BaSrRhH5 (Imm2) / SevenNet-l3i5 (machine-learned potential) (remark: without LO-TO splitting) / highest Γ-point phonon frequency: 1564 cm-1
TiCoNiZn (F-43m) / PET-OMat-S (machine-learned potential) (remark: without LO-TO splitting) / highest Γ-point phonon frequency: 254 cm-1
Pb2Sn4Se5Te (P3m1) / DFT-r2SCAN / volume: 29.0 A^3/atom
C16H4Cl4N4 (P-1), under 4 GPa pressure / r²SCAN+D3(BJ)-ATM / theoretical direct gap Eg,dir: 1.671 eV